Computed values

According to DFT (PBEsol), Mg4ZnO5 [I4/mmm] has an elastic modulus C<sub>13</sub> of 104.8 GPa, an elastic modulus C<sub>33</sub> of 291.0 GPa, an elastic modulus C<sub>44</sub> of 129.8 GPa, a Poisson's ratio (Hill) of 0.222, an isotropic aggregate V<sub>P</sub> of 8.616 km/s and a polycrystalline transverse sound velocity of 5.152 km/s.

At the HSE06 hybrid DFT level, CuSi [Immm] (remark: without LO-TO splitting) shows a top zone-centre optical mode of 427 cm^-1.

According to DFT-LDA, HgZn<sub>5</sub>S<sub>4</sub>Te<sub>2</sub> [R3, no. 146] has a calculated smallest direct gap of 0.437 eV.

At the HSE06 hybrid DFT level, TiHfTaGe<sub>6</sub> [P2, no. 3] (pressure: 3 GPa) shows a calculated band gap E<sub>g</sub> of 0.00 eV.

At the TASK level, LuAgF<sub>4</sub> [P4/mmm, no. 123] shows an absorption edge at α = 10 μm⁻¹ of 8.011 eV, an optical reflectance for 589 nm light of 3.879 %, a refractive index at a wavelength of 589 nm of 1.490, an imaginary part of the refractive index at 589 nm of 0.000, a refractive index at a wavelength of 193 nm of 1.621 and an imaginary part of the refractive index at 193 nm of 0.026.

According to DFT (PBEsol), CaLaCu<sub>2</sub>As<sub>2</sub> [P-3m1, no. 164] has a lowest optical phonon frequency at Γ (imaginary shown as negative) of 91.05 cm^-1.

According to PET-OMat-S (machine-learned potential), Ba3Rh6Zn2Cd [C2/m] has a bulk elastic modulus of 61 GPa.

According to DFT (PBEsol), OsSi<sub>4</sub>P<sub>4</sub> [P1, no. 1] (uniaxial strain ε = -1.5% along [010]) has a lowest optical phonon frequency at Γ (imaginary shown as negative) of 179.1 cm^-1, an average high-frequency dielectric constant of 15.19 and a mean long-wavelength refractive index of 3.897.

According to r2SCAN meta-GGA, GaBNP [Pmc2<sub>1</sub>, no. 26] has a Voigt–Reuss–Hill shear modulus of 112.1 GPa, a Young's modulus (Voigt–Reuss–Hill average) of 275.6 GPa, a Poisson's ratio (Hill) of 0.229, a Vickers hardness predicted by an empirical model of 16.93 GPa and an isotropic aggregate V<sub>P</sub> of 8.509 km/s.

At the HSE06 hybrid DFT level, Sc<sub>2</sub>PtGa<sub>3</sub> [P3m1, no. 156] shows a formation energy from the elements of -0.91 eV/atom.

According to PET-OMAD-S (machine-learned potential), ordered KTa<sub>0.5</sub>Nb<sub>0.5</sub>O<sub>3</sub> [Imm2, no. 44] has a mean atomic volume of 12.7 Å3/atom.

According to DFT (PBEsol), LuO<sub>3</sub> [Cmcm, no. 63] (ε<sub>biax</sub> = -2% in the (001) plane) has an electronic DOS in a window of about ±0.2 eV centered on the Fermi energy of 0.993 states/eV per atom, a strain energy per atom of 2.113 meV per atom and a ⟨σ<sub>∥</sub>⟩ (tension positive) of -1.968 GPa.

At the r2SCAN meta-GGA level, Cs2TlInTe2 [Pm] (2 + 2 superlattice) shows a formation energy from the elements of -0.78 eV/atom.

At the PET-OMAD-S (machine-learned potential) level, ordered Cd<sub>0.25</sub>Hg<sub>0.75</sub>S<sub>0.5</sub>Te<sub>0.5</sub> [Amm2, no. 38] (remark: without LO-TO splitting) shows a top zone-centre optical mode of 243 cm^-1.

According to DD-r²SCANH, Al<sub>3</sub>BNP<sub>3</sub> [Cm, no. 8] (pressure: 6 GPa) has a calculated smallest direct gap of 1.161 eV.

According to r2SCAN meta-GGA, Na2LaScSeS3 [Pm] (+1% biaxial strain in the (010) plane) has an ε(0) of 18.0.

At the HSEsol level, Ni<sub>9</sub>Cu<sub>2</sub>Ag [C2/m, no. 12] shows a calculated band gap E<sub>g</sub> of 0.00 eV.

At the r²SCAN+SOC level, Zn<sub>3</sub>In<sub>3</sub>As<sub>2</sub>PTe<sub>3</sub> [Cm, no. 8] shows a mean atomic volume of 28.1 Å3/atom.

According to LAK, Zn<sub>2</sub>LaCu [F-43m, no. 216] has a mean atomic volume of 20.6 Å3/atom.

According to r2SCAN meta-GGA, Rh<sub>6</sub>CuNiAl<sub>4</sub> [I4/mmm, no. 139] (ε<sub>biax</sub> = -0.75% in the (100) plane) has a mean atomic volume of 12.9 Å3/atom.

According to HSE06 hybrid DFT, BaCaZn2Sn2 [P-3m1] has a lowest optical phonon frequency at Γ (imaginary shown as negative) of 41.65 cm^-1.

According to HSE06 hybrid DFT, Ag2ZnGeS3Te [Cm] has a calculated band gap E<sub>g</sub> of 1.08 eV.

At the HSE06 hybrid DFT level, Na2MgZnSbAs [Pmm2] shows a maximum phonon frequency at Γ (simulation cell) of 268.6 cm^-1.

According to optPBE-vdW, LuBiO<sub>2</sub> [R-3m, no. 166] has a mean atomic volume of 18.1 Å3/atom.

At the DFT (PBEsol) level, B11 TiAu [P4/nmm, no. 129] shows an e-ph resistivity at 300 K (I ∥ ab) of 12.46 uOhm cm, a 300 K lattice-scattering resistivity along c of 29.75 uOhm cm, an EPC constant λ of 0.229 and an electron MFP at 300 K of 9.147 nm.

At the r2SCAN meta-GGA level, RbScGeBr<sub>3</sub>Cl<sub>3</sub> [P1, no. 1] (remark: without LO-TO splitting) shows a top zone-centre optical mode of 301 cm^-1.

At the HSE06 hybrid DFT level, PbGe<sub>2</sub>Te<sub>3</sub> [Cm, no. 8] (ε<sub>biax</sub> = -1% in the (001) plane) shows a calculated smallest direct gap of 1.236 eV.

At the r2SCAN meta-GGA level, Nb<sub>4</sub>B<sub>2</sub>SnTe [P-6m2, no. 187] (uniaxial strain ε = +1.2% along [11-20]) (remark: without LO-TO splitting) shows a top zone-centre optical mode of 618 cm^-1.

According to HSE06 hybrid DFT, CaMg<sub>2</sub>Te<sub>3</sub> [P-3m1, no. 164] has a calculated smallest direct gap of 2.459 eV.

According to r2SCAN meta-GGA, TiB<sub>3</sub> [C2/m, no. 12] has a ρ<sub>calc</sub> of 3.925 g/cc, a mean NN distance of 1.887 angstrom, an a of 7.926 angstrom, a lattice parameter b of 3.039 angstrom, a lattice parameter c of 5.990 angstrom and a lattice parameter β (conventional cell) of 109.6 deg.

According to DFT (PBEsol), BaAu [R-3m, no. 166] (remark: without LO-TO splitting) has a top zone-centre optical mode of 114 cm^-1.

At the DFT-LDA level, GaAs [I4mm, no. 107] shows a product of resistivity and electron mean free path in the ab plane of 8.164 10⁻¹⁶ Ω m² and a product of resistivity and electron mean free path along the c direction of 22.42 10⁻¹⁶ Ω m².